Simulation summary

HSE predicts that a carbon divacancy (VC–VC) in zincblende carborundum (3C polytype, charge +1, spin 1/2, about Cs symmetry, nucleus: C with 4 Si at 1.87 to 2.02 Å, 3.43 Å from the atom with the most spin, mean of 2 alike) has a ¹³C Fermi contact term a of 38.3 MHz, a ¹³C anisotropic hyperfine parameter b (A∥ = a + 2b) of 4.53 MHz, a spin-up minus spin-down electron count in the atom's Voronoi cell of 0.048 electrons, a s-projected spin magnetization within the atom's PAW sphere of 0.006 electrons and a p-projected spin magnetization within the atom's PAW sphere of 0.025 electrons.